Calculated properties

Sc2AgZn (Pmma) by PET-OMat-S (machine-learned potential) -> mean atomic volume 19.6 A^3/atom
La4Ir8Si3Ge5 (C2, #5) by PBEsol -> density of states within about 0.4 eV of the Fermi energy 0.533 states/eV per atom, mixing energy relative to LaIr2Ge2 and LaIr2Si2 in the P4/nmm structure -4.523 meV atom⁻¹
HfOsP (P31m, #157) by MS-B86bl -> density of states within about 0.4 eV of the Fermi energy 0.446 states/eV per atom
CaPtSn (P31m), Ga substituting for Sn, 1 in 9 by PBEsol -> density of states within about 0.4 eV of the Fermi energy 0.474 states/eV per atom
Y4C2Te (P21/m, #11), V_Y^× center (14-fold site), 28-atom simulation cell by LDA -> density of states within about 0.4 eV of the Fermi energy 0.465 states/eV per atom
Mg3HfZr12 (P4/mmm, #123), Cu_Mg center (site 1 of 2), 1/6 substitution by HSE06 -> density of states within about 0.4 eV of the Fermi energy 0.858 states/eV per atom
Ag2NiAu (Cmmm, #65) by HSE06 -> density of states within about 0.4 eV of the Fermi energy 0.430 states/eV per atom
Ba4SnTe3S12 (Pm) by PET-OMat-S (machine-learned potential) (remark: doubtful: the cell and its end members may not have kept one structure) -> mixing energy relative to BaTeS3 and BaSnS3 in the Pnma structure 27.44 meV atom⁻¹
SnGe4Si9 (R3m), neutral Ge-on-Si antisite (site 8 of 9), 42-atom cell by r2SCAN -> density of states within about 0.4 eV of the Fermi energy 0.066 states/eV per atom
NiAg2Cu5 (Pmmm, #47), Li_Cu center (next to 2 Ag and 10 Cu), 1/20 substitution by r²SCAN+rVV10 -> density of states within about 0.4 eV of the Fermi energy 0.417 states/eV per atom
Ca3Bi3As2PSe2S (P1) by AM05 (remark: doubtful: it includes the strain energy of another functional's geometry) -> mixing energy relative to Ca3Bi3As2PS3 and Ca3Bi3As2PSe3 in the Cm structure 2.706 meV atom⁻¹
Mg2Sc3Hf (P4/mmm), neutral Sc interstitial, 24-atom cell, from the pure elements by SCAN (remark: doubtful: it includes the strain energy of another functional's geometry) -> formation energy 3.07 eV
CaYPd6 (P-6m2, #187), V_Pd^× center (site 1 of 2), 24-atom simulation cell by HSE06 -> density of states within about 0.4 eV of the Fermi energy 0.275 states/eV per atom
orthogersdorffite (NiAsS), (010) surface plane, 11.2 Å thick layer by HSE12s (remark: doubtful: it includes the strain energy of another functional's geometry) -> γ_surf 0.59 J m⁻²
Ca2AsH (Cmcm, #63), Pb_Ca center (12-fold site), 1/16 substitution by PBEsol -> calculated width of the largest electronic gap close to E_F 1.202 eV, calculated electronic gap between occupied and empty levels 1.202 eV
W2Se3Te (P2/m, #10), 2D slab, 2-layer stack by HSE06+D3(BJ) -> electron affinity 3.27 eV
TaAlSi (P3212, #153) by HSEsol -> calculated band-gap energy 0.00 eV
CaCo2SiP (I4mm), neutral Co-on-Si antisite, 25-atom cell by TM -> density of states within about 0.4 eV of the Fermi energy 0.644 states/eV per atom
HfCrAl4 (Pmma, #51) by r2SCAN -> calculated band-gap energy 0.00 eV
(11-20)-oriented Ti3Ru4Zn surface (R-3m, #166), 10.7 Å thick layer by HSE06 -> calculated band-gap energy 0.00 eV
(001)-oriented CsTl4I5 surface (Immm, #71), 12.5 Å thick layer by LDA (remark: doubtful: it includes the strain energy of another functional's geometry) -> γ_surf 0.26 J m⁻²
Hf2IrSi2 (P4/mbm, #127) by PET-MAD-S 1.6 (machine-learned potential) -> Voigt–Reuss–Hill shear modulus 96.58 GPa, VRH Young's modulus 240.9 GPa, single-crystal elastic constant C11 303.9 GPa, single-crystal elastic constant C12 101.5 GPa, single-crystal elastic constant C13 108.5 GPa, single-crystal elastic constant C33 207.1 GPa
ErAu4 (I4/m), (110) surface, 4.7 Å film by BEEF-vdW (remark: doubtful: it includes the strain energy of another functional's geometry) -> γ_surf 0.60 J m⁻²
In2Ga2STe3 (R3m), (11-20) surface, 10.4 Å film by HISS -> calculated band-gap energy 0.00 eV